Calculated properties

LDA predicts that NaO (disodium peroxide) [P6$_{3}$/mmc] has a calculated band gap of 1.9 eV. SOGGA11 predicts that Pb$_{6}$SiO$_{8}$ [F$\bar{4}$3m] has a calculated band gap of 2.6 eV. BEEF-vdW predicts that NiCu$_{5}$ [P2/m] has a calculated band gap of 0.0 eV. HSE06 predicts that CaAuB [P-6m2] has a calculated band gap of 0.0 eV. HSE12 gives TaWCN [Pmm2] a calculated band gap of 0.0 eV. HISS predicts that PdPt$_{2}$Bi$_{2}$ [R$\bar{3}$m] has a calculated band gap of 0.0 eV. N12-SX predicts that CoSn$_{4}$ [Ccce] has a calculated band gap of 0.0 eV. HISS gives Ag4SnSb [P4mm] a calculated band gap of 0.0 eV. LDA (VWN) gives HfNb$_{2}$Mo$_{3}$ [Cmmm] a calculated band gap of 0.0 eV. PBEsol+D3(BJ) predicts that In$_{3}$GaTe$_{2}$SeS [Cm] has a calculated band gap of 0.4 eV. HSE06 gives InSnI2Br [Cm] a calculated band gap of 2.1 eV. HSE06 predicts that CuPt-ordered InGaP2 [R3m] has a calculated band gap of 1.5 eV. When it is measured, the band gap is 1.85 eV (CuPt-ordered, 298 K, ordered alloy, smallest gap observed). GW (G₀W₀@r²SCAN) gives Cd$_{2}$ZnS$_{2}$Te [I$\bar{4}$m2] a calculated band gap of 1.6 eV. HSE06 gives Ta$_{2}$Pt$_{2}$In [I4/mmm] a calculated band gap of 0.0 eV. PBEsol predicts that LiK$_{2}$BiCl$_{6}$ [R3] (cell parameters taken from LiAg$_{2}$BiCl$_{6}$) has a calculated band gap of 3.6 eV. optB88-vdW gives ZrV$_{4}$Hf [F$\bar{4}$3m] a calculated band gap of 0.0 eV. DD-r²SCANH gives CsKIn$_{2}$O$_{2}$ [Cm] a calculated band gap of 1.9 eV. HSE06 predicts that Y$_{2}$PSb [P4/mmm] has a calculated band gap of 0.0 eV. DD-r²SCANH predicts that Ta$_{2}$O$_{5}$ (tantalum(V) oxide) [Pmmn] has a calculated band gap of 4.5 eV. Measurements on Ta2O5 (phase not stated) find a band gap of 3.85 eV (crystalline). HSE06 gives Sr2PdCuP2 [P-6m2] a calculated band gap of 0.0 eV. HISS+SOC predicts that Pt$_{3}$Rh [P6$_{3}$/mmc] has a calculated band gap of 0.0 eV. DD-RSH-CAM+SOC predicts that Cd$_{2}$SnGeP$_{4}$ [I$\bar{4}$] ((100) in-plane biaxial strain of +3.6%) has a calculated band gap of 1.0 eV. HISS predicts that Ti$_{3}$InAl$_{2}$ [P4/mmm] has a calculated band gap of 0.0 eV. HSE06 predicts that Li$_{5}$NBr$_{2}$ [Immm] (+3.38% [010]/[100] shear strain) has a calculated band gap of 3.3 eV.